Simulation summary

Q: What does r²SCAN give for the CuErSrS3(130) surface in Cmcm (Cu-terminated, with SrS beneath) (remark: 4f levels left out)?
A: The azimuthally averaged tensile surface stress is 1.0 N/m.

Task: estimate the r²SCAN result for the Ru3Mo(100) surface in Pmmn (Ru3Mo-terminated, with Ru3Mo beneath).
Answer: azimuthally averaged tensile surface stress 2.8 N/m

Task: estimate the r²SCAN result for the Co2ScSi2(101) surface in I4/mmm (terminated by a half layer of Sc, with Co beneath).
Answer: azimuthally averaged tensile surface stress 0.2 N/m

Q: What does r²SCAN give for the ZnPtCoTi(100) surface in F-43m (terminated by a half layer of TiZn, with CoPt beneath)?
A: The azimuthally averaged tensile surface stress is 3.3 N/m.

Q: What does r²SCAN give for the TiMgN2(10-14) surface in R-3m (TiMgN2-terminated, with TiMgN2 beneath)?
A: The azimuthally averaged tensile surface stress is 3.1 N/m.

Task: estimate the r²SCAN result for the L21 GaVFe2(110) surface (GaVFe2-terminated, with GaVFe2 beneath).
Answer: azimuthally averaged tensile surface stress 2.0 N/m

Q: What does r²SCAN+U give for the (100) surface of MnNbO4 in C2/m (ending in O over Nb)?
A: The azimuthally averaged tensile surface stress is 1.5 N/m.

Task: estimate the r²SCAN result for the full-Heusler SnPd2Sc(100) surface (terminated by a half layer of Pd, with ScSn beneath).
Answer: azimuthally averaged tensile surface stress 1.6 N/m

Q: What does r²SCAN give for the (100) surface of CoPdP in P4/nmm (ending in CoPdP over CoPdP)?
A: The azimuthally averaged tensile surface stress is 1.6 N/m.

Task: estimate the r²SCAN result for the half-Heusler SnPtZr(100) surface (terminated by a half layer of Pt, with ZrSn beneath).
Answer: azimuthally averaged tensile surface stress 1.5 N/m

Q: What does r²SCAN give for the Co2FeB(100) surface in Pnma (Fe-terminated, with B beneath)?
A: The azimuthally averaged tensile surface stress is 3.0 N/m.

Task: estimate the r²SCAN+rVV10 result for the (001) surface of Bi2GeS4 in Pnma (ending in 2 S over Ge).
Answer: azimuthally averaged tensile surface stress 0.5 N/m

Q: What does r²SCAN give for the AlCo2B2(110) surface in Cmmm (Co-terminated, with B beneath)?
A: The azimuthally averaged tensile surface stress is 1.8 N/m.

Q: What does r²SCAN+rVV10 give for the (100) surface of BaIn2P2 in P21/m (ending in In over P)?
A: The azimuthally averaged tensile surface stress is 0.8 N/m.

Q: What does r²SCAN give for the double perovskite Co2YBaO5(012) surface in Pmma (terminated by a half layer of O, with 2 O, 2 O, Co, Ba2Y2Co2, Co, 2 O, 2 O, 2 O and 2 O beneath)?
A: The azimuthally averaged tensile surface stress is 1.4 N/m.

Q: What does r²SCAN give for the NbHf4C5(10-110) surface in R-3m (NbHf4C5-terminated, with NbHf4C5 beneath)?
A: The azimuthally averaged tensile surface stress is 3.2 N/m.